Task: estimate the PBEsol (partly with r2SCAN force constants) + T-matrix and Boltzmann transport result for Be on Ga's site in ZnInGaO4 (R3m) (ordered model, charge -1, no free-carrier scattering, 1e20 defects/cm³) (remark: the same calculation in r2SCAN missed its lab check on dopants that give free carriers; the defect's scattering is probably a little low; the real, disordered material conducts heat much less well).
Answer: mean phonon-defect scattering rate (0.5 THz) 0.026 ns⁻¹, mean phonon-defect scattering rate (1 THz) 0.34 ns⁻¹, mean phonon-defect scattering rate (1.5 THz) 1.9 ns⁻¹, mean phonon-defect scattering rate (2 THz) 8.2 ns⁻¹, mean phonon-defect scattering rate (3 THz) 44 ns⁻¹ and mean phonon-defect scattering rate (4 THz) 72 ns⁻¹

Q: What does CCSD(T)//PBE0-D3(BJ) give for the gas-phase reaction PH2(NiPr2) → PH3 + iPrN=CMe2 (remark: not checked against measurements)?
A: The reaction enthalpy at 298 K is 44.8 kJ/mol.

Q: What does r2SCAN+rVV10 give for wurtzite AlN with silicon substituted on 6.25% of cation sites and a compensating cation-vacancy concentration of 2.08% of cation sites ((0001) film, in-plane biaxial strain +1%, a single quasi-random Al44Si3N48 configuration) (remark: this method missed its lab check)?
A: The electromechanical coupling kt² is 9.1 %.

Task: estimate the optB88-vdW//rev-vdW-DF2 result for the reaction RhCp(CO)2(g) + 1/2 H2(g) → Rh(s) + CpH(g) + 2 CO(g) (remark: this method missed its lab check, putting depositions too far uphill).
Answer: electronic reaction energy 1.27 eV, reaction free energy with each gas at 1 bar (200 °C) 0.17 eV, reaction free energy with each gas at 1 bar (300 °C) -0.05 eV and reaction free energy with each gas at 1 bar (400 °C) -0.26 eV

Q: What does PBEsol on rescaled r2SCAN geometries give for mode I cleavage on (100) in magnesium aluminate (Fd-3m, cubic) (spinel structure, a corrugated cut whose sides interlock by 0.22 Å, with O outermost on both sides) (remark: not checked against measurements; the slab may have begun to change phase, so it may depend on the thickness)?
A: The relaxed work of separation (both faces together, in the 1×1 cell) is 4.08 J/m².

Q: What does transition-state theory on rev-vdW-DF2//r2SCAN+rVV10 give for the reaction Mo(PhEt)2 → C16H19Mo* + H* (by C-H scission, on the surface's metal atoms; Mo(PhEt)2 = bis(ethylbenzene)molybdenum) at a full inhibitor layer of ethanol (bound by EtOH → C2H5O* + ½ H2; 6.7 per nm²) on pristine (100) surface of TiN (supercell area 1.78 nm², p_gas = 10 Pa) (remark: not checked against measurements; assumes that the H is carried off; its electronic state is in doubt; no saddle was found; other bonds change too; the products lie above the transition state; with estimated vibrations)?
A: The log10 of the net rate per site in s⁻¹, ignoring competing reactions (150 °C) is -25.3, the log10 of the net rate per site in s⁻¹, ignoring competing reactions (250 °C) is -20.7 and the log10 of the net rate per site in s⁻¹, ignoring competing reactions (350 °C) is -17.5.

Q: What does HISS give for V_O–F complex near the a-Al2O3/a-InGaZn4O7 interface (z = 2.2 Å into amorphous InGaZn4O7, with z = 0 at interface 1) (remark: one site in one model; a lower structure may be missing; not checked against measurements)?
A: The passivation reaction energy (negative if exothermic) exchanging atoms with F2 molecules (Fermi level at mid-gap of amorphous InGaZn4O7) is -4.54 eV and the passivation reaction energy (negative if exothermic) from HF, releasing 1/2 H2 (Fermi level at mid-gap of amorphous InGaZn4O7) is -1.50 eV.

Task: estimate the transition-state theory on HSE06-D3(BJ)//r2SCAN+rVV10 result for the reaction Ru(PhEt)(Et-chd) → Ru(PhEt)* + Et-chd (Ru(PhEt)(Et-chd) = (1-ethyl-1,4-cyclohexadiene)(ethylbenzene)ruthenium) on amorphous Al2O3 with 7.2 OH per 100 Å² of surface (supercell area 1.11 nm², p_gas = 10 Pa) (remark: r2SCAN+rVV10 missed its lab check on sticking probabilities; a lower path may exist; an upper limit; from a constrained structure, not a true saddle; one patch of a glass that a learned potential made; the slab has a lower form; with estimated vibrations).
Answer: log10 of the net rate per site in s⁻¹, ignoring competing reactions (150 °C) -18.9, log10 of the net rate per site in s⁻¹, ignoring competing reactions (250 °C) -15.1, log10 of the net rate per site in s⁻¹, ignoring competing reactions (350 °C) -13.0 and log10 of the net rate per site in s⁻¹, ignoring competing reactions (450 °C) -11.5

Q: What does optB86b-vdW give for 3-layer WS2 with AbA BcB AbA stacking (stacking sequence read from the bottom up, capital letters denote anions) (remark: not checked against measurements)?
A: The spacing between the facing atomic planes of layers 1 and 2 (from the bottom) is 3.070 Å and the spacing between the facing atomic planes of layers 2 and 3 (from the bottom) is 3.070 Å.

Q: What does r2SCAN with spin–orbit coupling + Boltzmann transport with a constant mean free path give for BaCu (P63/mmc, hexagonal) (geometry optimized at the r²SCAN level) (remark: the same calculation in r2SCAN missed its lab check; without dispersion, so weakly bound layers or chains may lie too far apart)?
A: The apparent carrier density from the size of the mean Hall coefficient at 295 K is 1.09 ×10²² cm⁻³ and the Hall mobility at 295 K per nm of mean free path is 1.75 cm²/(V s).

Task: estimate the transition-state theory with Eckart tunneling on r2SCAN-D4//ωB97X-D3(BJ) result for the gas-phase reaction HfCpCl3 + Si(OCH3)(OSiH3)3 → Hf(CH3O)Cl3 + Si(OSiH3)3(cyclo[CHCHCHCHCH]) (second reactant: a molecular model of a methoxy group; surface modeled: silica) (remark: not checked against measurements; another of the model's groups binds in the highest saddle, which may lie too low).
Answer: log10 of the rate constant in cm³ molecule⁻¹ s⁻¹ (100 °C, high-pressure limit) -41.0, log10 of the rate constant in cm³ molecule⁻¹ s⁻¹ (200 °C, high-pressure limit) -36.2, log10 of the rate constant in cm³ molecule⁻¹ s⁻¹ (300 °C, high-pressure limit) -33.1 and log10 of the rate constant in cm³ molecule⁻¹ s⁻¹ (400 °C, high-pressure limit) -30.8

Task: estimate the r2SCAN on r2SCAN+rVV10 geometries result for a surface Ir atom (bonded to 9 Ir, and to 2 C of the adsorbate; 1.1 Å below the adsorbate-free surface's top heavy atom; one of 2 alike) beside intact adsorbed aniline on Ir(111), with a quarter layer of O in fcc hollows (2×2) (coverage 0.98 per nm²) (remark: a bond of the surface opens).
Answer: Bader charge of Ir (ground state) 0.06 e and Bader charge of Ir (with the core hole, counting its charge) -0.10 e

Q: What does transition-state theory on HSE06-D3(BJ)//r2SCAN+rVV10 give for methylsilane adsorbed on Cl/Si0.5Ge0.5(100)-(2×1) (two Cl per dimer, one on each atom) (supercell area 1.22 nm², p_gas = 10 Pa) (remark: not checked against measurements; one random arrangement of the alloy)?
A: The log10 of the equilibrium fractional coverage by the intact molecule, ignoring reactions (250 °C) is -8.7.

Task: estimate the r2SCAN+rVV10//rev-vdW-DF2 result for an adlayer of atomic Si on Si-terminated IrSi(011) (axes b < a < c) (supercell area of 1.57 nm²) (remark: not checked against measurements).
Answer: mean formation energy per adsorbate (0.6 per nm², against SiH4(g) and H2(g)) -0.68 eV, mean formation energy per adsorbate (2.5 per nm², against SiH4(g) and H2(g)) -0.61 eV, mean formation energy per adsorbate (7.6 per nm², against SiH4(g) and H2(g)) -0.52 eV, mean formation energy per adsorbate (10.2 per nm², against SiH4(g) and H2(g)) -0.43 eV, mean formation energy per adsorbate (12.7 per nm², against SiH4(g) and H2(g)) -0.37 eV and mean formation energy per adsorbate (16.5 per nm², against SiH4(g) and H2(g)) -0.28 eV

Task: estimate the transition-state theory on HSE06-D3(BJ)//r2SCAN+rVV10 result for HfCl4 adsorbed on a full inhibitor layer of aniline (bound by aniline + OH* → C6H6N* + H2O; 2.7 per nm²), less one molecule per cell, on Mo native oxide, modeled as a-MoO3 with 4.1 OH/nm² (supercell area 1.46 nm², p_gas = 10 Pa) (remark: not checked against measurements; one patch of a glass that a learned potential made; with estimated vibrations).
Answer: log10 of the equilibrium fractional coverage by the intact molecule, ignoring reactions (250 °C) -2.4

Task: estimate the harmonic transition-state theory on RPBE//rev-vdW-DF2 result for the reaction Al(C2H5)F* → Al(C2H5)* + F* on Al/Rh-terminated RhAl(110).
Answer: log10 of the forward rate constant in s⁻¹ (200 °C) 6.1, log10 of the forward rate constant in s⁻¹ (300 °C) 7.3, log10 of the forward rate constant in s⁻¹ (400 °C) 8.2 and log10 of the backward rate constant in s⁻¹ (300 °C, per site at unit coverages) 11.4

Q: What does r2SCAN-D4//ωB97X-D3(BJ) give for Cl atom elimination from SiH3Cl upon gas-phase electron capture to leave the SiH3⁻ anion (remark: not checked against measurements)?
A: The thermochemical threshold energy at 0 K is 3.25 eV.

Q: What does DFT-r2SCAN give for vacancy-assisted diffusion of substitutional aluminum on copper sites in copper (Fm-3m, cubic) (path: the lowest for long-range travel) (remark: a rival form or path lies close; the same calculation in PBEsol missed its lab check)?
A: The migration volume (positive if pressure raises the barrier) is 1.7 Å³, the slope of the migration barrier with tensile biaxial strain in the (111) plane (minimum over orientations) is -24 meV/%, the slope of the migration barrier with tensile biaxial strain in the (111) plane (maximum over orientations) is -20 meV/%, the slope of the migration barrier with tensile strain under uniaxial stress along [100] (minimum over orientations) is -60 meV/% and the slope of the migration barrier with tensile strain under uniaxial stress along [100] (maximum over orientations) is 27 meV/%.

Q: What does TASK give for V_O + F near the interface of a-SiO2 on a-InGaZnO4 (model 2) (z = 1.7 Å into amorphous SiO2, with z = 0 at interface 1) (remark: one site in one model; a nearby site is lower; a lower state of another sort isn't counted; includes a wider rearrangement of the stack; the same calculation in HSE06 missed its lab check)?
A: The transition level above valence band of amorphous InGaZnO4 (+1/-1) is 2.06 eV.

Q: What does rev-vdW-DF2//r2SCAN+rVV10 give for the reaction O-H* + Ru(EtCp)(dmpd) → O-Ru(EtCp)* + Hdmpd (Ru(EtCp)(dmpd) = (2,4-dimethylpentadienyl)(ethylcyclopentadienyl)ruthenium) at a full inhibitor layer of (dimethylamino)trimethylsilane (bound by SiMe3(NMe2) + H* → SiC3H9* + C2H7N; 0.7 per nm²) on amorphous SiO2 with a methylated surface, used as a model of SiOCH, having 2.8 Si-CH3 and 1.4 OH per square nanometer (surface cell area 1.45 nm²) (remark: not checked against measurements; one patch of a glass that a learned potential made; the slab may have a lower form)?
A: The reaction energy (from the separated reactants to the adsorbed products) is 0.20 eV and the reaction energy (from the separated reactants to the separated products) is 1.83 eV.

Task: estimate the r2SCAN+rVV10//rev-vdW-DF2 result for ScCl adsorbed on Al/Sc-terminated Al3Sc(111) precovered with 13.8 Al per nm² (1.16 nm² cell) (remark: the same calculation in rev-vdW-DF2 missed its lab check on clean surfaces).
Answer: formation energy (against Sc(s), HCl(g) and H2(g)) -1.98 eV and change in adsorption energy from the clean surface (positive if weaker) 0.50 eV

Q: What does scalar-relativistic Hartree-Fock give for an isolated pair of neutral Sc and Bi atoms (lowest electronic state found, head-on collision, by centre-of-mass energy) (remark: not checked against measurements; lacks spin-orbit coupling, which matters here)?
A: The distance of closest approach (at 3 eV) is 2.187 Å, the distance of closest approach (at 10 eV) is 1.852 Å, the distance of closest approach (at 30 eV) is 1.536 Å and the distance of closest approach (at 100 eV) is 1.197 Å.

Q: What does r2SCAN ΔSCF give for a vacant carbon site in 4H-silicon carbide (4H polytype, charge -2, on the C site with 4 Si at 1.89 Å, atom: Si with 3 C at 1.90 to 1.97 Å and 1 Si at 2.46 Å, 1.9 Å from the defect) (remark: such values missed their lab check; the frozen core may make Si's shifts 10 to 20% too large)?
A: The core-level Si 2p binding-energy shift (relative to the same site in the perfect crystal) is -1.73 eV, the core-level Si 2p binding-energy shift (relative to the mean over Si's sites in the perfect crystal) is -1.71 eV, the initial-state part of the Si 2p shift (relative to the same site in the perfect crystal) is -1.37 eV and the final-state (screening) part of the Si 2p shift (relative to the same site in the perfect crystal) is -0.36 eV.

Task: estimate the TASK on r2SCAN geometries result for a 3C-SiC crystal (F-43m) with 1.8×10²¹ aluminum atoms per cubic centimeter incorporated on 3.7% of its carbon sites (periodically repeated neutral dopants, lattice constants fixed at the undoped r2SCAN values, no SOC) (remark: not checked against measurements).
Answer: shift of the conduction band edge on doping (aligned at the host's cores) 0.043 eV, spectral weight kept by the conduction band edge 92 %, share of the conduction band edge on Al 4.4 % and spin splitting of the conduction band edge (minority minus majority) 0.038 eV

Q: What does DD-RSH-CAM give for substitutional hafnium in cubic diamond (carbon)?
A: The distance from the Hf atom to its nearest neighbour, C (charge +1) is 1.89 Å, the displacement of the Hf atom from the lattice site (charge +1) is 0.44 Å, the distance from the Hf atom to its nearest neighbour, C (charge 0) is 1.87 Å, the displacement of the Hf atom from the lattice site (charge 0) is 0.47 Å, the distance from the Hf atom to its nearest neighbour, C (charge -1) is 1.90 Å and the displacement of the Hf atom from the lattice site (charge -1) is 0.07 Å.

Task: estimate the HSE06 on r2SCAN+rVV10 geometries result for ZB Ga0.75Sc0.25N containing 16.7% lutetium (cation basis) (0 GPa, Ga28Sc12Lu8N48 quasirandom supercell, single configuration) (remark: this method missed its lab check).
Answer: computed band gap (counting any defect levels) 3.47 eV

Task: estimate the ωB97M-V//r2SCAN+rVV10 result for amorphous Si3N4 with 4.3 NH2 and 4.3 NH per nm², with adsorbed SiHCl3 (molecular adsorption, coverage 0.86 nm⁻²) (remark: not checked against measurements; one small patch, and a learned potential made the glass; the surface is metastable, as it has a lower form).
Answer: adsorption energy (negative if bound) -0.84 eV

Task: estimate the DFT-r2SCAN result for an O atom (bonded to 3 In; to 4 In without the defect; 2.37 Å from the defect) at an O vacancy holding two H (charge +2; as one H on metal and a hydroxyl; the missing O was bonded to 4 In; nearest metals In at 2.1 Å, In at 2.2 Å, In at 2.3 Å, In at 2.7 Å and In at 3.6 Å) in amorphous indium gallium zinc oxide with an atomic ratio of In:Ga:Zn = 4:1:1 (remark: such values missed their lab check; a learned potential made the glass; includes a lasting rearrangement of the glass).
Answer: quadrupole coupling C_Q of ¹⁷O 2.81 MHz and field-gradient asymmetry η 0.25

Q: What does RPBE on rescaled r2SCAN geometries give for an isolated [111] wire in vacuum, 1.33 nm in diameter, of ruthenium aluminide (Pm-3m, cubic) (54 atoms per unit cell, composition Al27Ru27) (remark: not checked against measurements)?
A: The excess energy over the bulk crystal (0 K) is 0.572 eV/atom and the excess energy per nominal surface area (0 K) is 2.24 J/m².

Q: What does r2SCAN-D4//ωB97X-D3(BJ) give for the gas-phase dissociative electron attachment e⁻ + WCl5(SH) → WCl4(SH)⁻ + Cl (remark: not checked against measurements)?
A: The thermochemical threshold energy at 0 K is -0.89 eV.

Task: estimate the PBE0-D3(BJ)//ωB97X-D3(BJ) result for the electron-induced heterolytic cleavage RuO4 → RuO3⁺ + O⁻ in the gas phase (remark: not checked against measurements; the double hybrid and the other functionals disagree).
Answer: thermochemical threshold energy at 0 K 13.26 eV

Q: What does PBEsol on rescaled r2SCAN geometries give for an added oxygen atom in amorphous Ru70Ta30 (in one cell, at the highest saddle of the easiest endless path, with nearby atoms Ru 1.99, Ru 2.03, Ru 2.04, Ta 2.16, Ta 2.65 Å away, without zero-point energy) (remark: not checked against measurements; a most stable site has a host atom moved to another place, and a lower one may have been missed; for H in metallic glasses such barriers are mostly above the measured ones; a learned potential made the glass)?
A: The activation energy of diffusion is 2.14 eV.